Calculated properties

We ran GGA-PBEsol on VCu2 (space group Immm, No. 71) and found that its polycrystalline transverse sound velocity is 2.446 km s⁻¹ and its elastic Debye temperature θ_D is 360.8 K. When NaZnCdInS4 (space group P1, No. 1) (ordering with P1 symmetry, 80% of pairs unlike) is calculated with MACE-MPA-0 (machine-learned potential), the polycrystalline transverse sound velocity is 1.933 km s⁻¹ and the elastic Debye temperature θ_D is 221.2 K. We ran MACE-MPA-0 (machine-learned potential) on Ba4ZnAg2Al (space group Cm) (remark: doubtful: it relaxed to a cell whose proportions differ from the given one's by over 8%) and found that its polycrystalline transverse sound velocity is 1.285 km s⁻¹ and its elastic Debye temperature θ_D is 128.8 K. We ran HSE06 on SrCaNI (space group P-3m1) and found that its polycrystalline transverse sound velocity is 2.581 km s⁻¹ and its elastic Debye temperature θ_D is 292.5 K. When LaY3Zn3Ga (space group R-3m) (R-3m order with 50% unlike pairs) is calculated with SevenNet-0 (machine-learned potential), the polycrystalline transverse sound velocity is 1.751 km s⁻¹ and the elastic Debye temperature θ_D is 203.7 K. We ran MACE-MPA-0 (machine-learned potential) on AgSn2Se3 (space group C2/c, No. 15) and found that its polycrystalline transverse sound velocity is 1.708 km s⁻¹ and its elastic Debye temperature θ_D is 195.4 K. We ran GGA-PBEsol on VRuCoPd (space group Pmmm) and found that its polycrystalline transverse sound velocity is 3.792 km s⁻¹ and its elastic Debye temperature θ_D is 540.3 K. We ran PET-OMat-S (machine-learned potential) on Mg4SSe2Te (space group Ama2) and found that its polycrystalline transverse sound velocity is 2.166 km s⁻¹ and its elastic Debye temperature θ_D is 239.7 K. When BeCu2SnSe4 (space group Aem2, No. 39) is calculated with PET-OMat-S (machine-learned potential), the polycrystalline transverse sound velocity is 2.043 km s⁻¹ and the elastic Debye temperature θ_D is 242.2 K. When TaCr2AlC2 (space group P63/mmc, No. 194) is calculated with r²SCAN, the polycrystalline transverse sound velocity is 3.794 km s⁻¹ and the elastic Debye temperature θ_D is 550.2 K. We ran PET-OMat-S (machine-learned potential) on RhCoAl2 (space group Pm-3m) and found that its polycrystalline transverse sound velocity is 3.622 km s⁻¹ and its elastic Debye temperature θ_D is 516.4 K. When Ag2FeCuP2O8 (space group P-4, No. 81) (in the Ag2FeCuAs2O8 lattice) is calculated with r²SCAN, the polycrystalline transverse sound velocity is 2.354 km s⁻¹ and the elastic Debye temperature θ_D is 323.8 K. When Fe4PtPd2Ni3 (space group P4mm) is calculated with r²SCAN, the polycrystalline transverse sound velocity is 2.543 km s⁻¹ and the elastic Debye temperature θ_D is 365.1 K. When rock-salt HfN (space group Fm-3m) is calculated with GGA-PBEsol, the polycrystalline transverse sound velocity is 3.556 km s⁻¹ and the elastic Debye temperature θ_D is 522.7 K. Experiment gives it a Debye temperature of 421 K (calorimetric). We ran r²SCAN on CuAgPO3 (space group Pc) and found that its polycrystalline transverse sound velocity is 1.930 km s⁻¹ and its elastic Debye temperature θ_D is 260.2 K. When Rh7Ni2 (space group P-31m) is calculated with GGA-PBEsol, the polycrystalline transverse sound velocity is 3.474 km s⁻¹ and the elastic Debye temperature θ_D is 491.0 K. When Mn2V3Pt2Ni3 (space group P4/mmm, No. 123) is calculated with r²SCAN (remark: doubtful), the polycrystalline transverse sound velocity is 2.808 km s⁻¹ and the elastic Debye temperature θ_D is 394.9 K. We ran r²SCAN+D3(BJ) on BiSF (space group P63mc, No. 186) and found that its polycrystalline transverse sound velocity is 1.662 km s⁻¹ and its elastic Debye temperature θ_D is 200.8 K. When Li2InGaSe2Te2 (space group Aem2, No. 39) is calculated with PET-OMAD-S+D3(BJ) (machine-learned potential), the polycrystalline transverse sound velocity is 1.512 km s⁻¹ and the elastic Debye temperature θ_D is 170.2 K. When YCuSe2 (space group C2/m, No. 12) is calculated with r²SCAN, the polycrystalline transverse sound velocity is 2.266 km s⁻¹ and the elastic Debye temperature θ_D is 263.8 K. When TaAu (space group Cmme, No. 67) is calculated with GGA-PBEsol, the polycrystalline transverse sound velocity is 1.250 km s⁻¹ and the elastic Debye temperature θ_D is 164.0 K. We ran GGA-PBEsol on ScIn2Ga2N5 (space group Immm, No. 71) and found that its polycrystalline transverse sound velocity is 3.609 km s⁻¹ and its elastic Debye temperature θ_D is 537.9 K. When InAl4P2As3 (space group I-4m2, No. 119) is calculated with HSE06, the polycrystalline transverse sound velocity is 3.407 km s⁻¹ and the elastic Debye temperature θ_D is 397.4 K. When Be5STe4 (space group Imm2) is calculated with GGA-PBEsol, the polycrystalline transverse sound velocity is 3.028 km s⁻¹ and the elastic Debye temperature θ_D is 365.5 K.